Crystal; Symmetry; Case; Method; Remark; Result
wurtzite aluminum nitride; P63mc; C on the N site next to Zr on the Al site, charge +1, spin 1/2, about C3v symmetry, nucleus: Al with 4 N at 1.89 to 1.90 Å, 2.87 Å from the atom with the most spin; DD-PBE0 on HSE06 geometries; -; "²⁷Al CQ 1.75 MHz; local spin population from Voronoi analysis -0.001 electrons"
α-alumina; -; Ru interstitial defect, charge 0, spin 1, about S6 symmetry, nucleus: Al with 6 O at 1.84 to 2.13 Å and 1 Ru at 2.20 Å, 2.2 Å from the atom with the most spin, mean of 2 alike; HSE06; the ground state is unsure; "²⁷Al CQ -10.2 MHz; η 0.00; local spin population from Voronoi analysis -0.010 electrons; s-projected spin magnetization within the atom's PAW sphere -0.006 electrons; p-orbital spin population in the atom's PAW sphere -0.006 electrons; integrated d spin density inside the atomic PAW sphere -0.001 electrons"